Calculated properties

Crystal; Symmetry; Theory; Result
LuHPo; P6̄m2, no. 187; r2SCAN shifted to the HSE06 gap; "refractive index at 589 nm (across c) 3.63; refractive index at 589 nm (along c) 3.87"
BiReO₄(OH)₂; P1, no. 1; r2SCAN shifted to the HSE06 gap; "refractive index at 589 nm (nearly perpendicular to the bc plane) 2.21; refractive index at 589 nm (at 31° from b) 2.38; refractive index at 589 nm (at 58° from c) 2.49"
CsLiPbCl₆; P312, no. 149; r2SCAN+rVV10 shifted to the HSE06 gap; "refractive index at 589 nm (across c) 1.86; refractive index at 589 nm (along c) 1.80"
Li6Zn3(BO3)4; P-1; r2SCAN shifted to the HSE06 gap; "refractive index at 589 nm (at 37° from b) 1.59; refractive index at 589 nm (at 9° from a) 1.65; refractive index at 589 nm (at 14° from c) 1.66"
C₆H₈Br₂HgN₂; P1̄, no. 2; r2SCAN+rVV10 shifted to the HSE06 gap; "refractive index at 589 nm (at 33° from a) 1.76; refractive index at 589 nm (at 26° from c) 1.88; refractive index at 589 nm (at 53° from b) 2.11"
LuHSe; P6̄m2, no. 187; r2SCAN shifted to the HSE06 gap; "refractive index at 589 nm (across c) 2.98; refractive index at 589 nm (along c) 2.99"
RbTi₃NbO₉; Pmn2₁, no. 31; r2SCAN shifted to the HSE06 gap; "refractive index at 589 nm (along a) 2.17; refractive index at 589 nm (along b) 2.32; refractive index at 589 nm (along c) 2.16"
Sr₃O(OH)₄; P3̄m1, no. 164; r2SCAN+rVV10 shifted to the HSE06 gap; "refractive index at 589 nm (across c) 1.65; refractive index at 589 nm (along c) 1.63"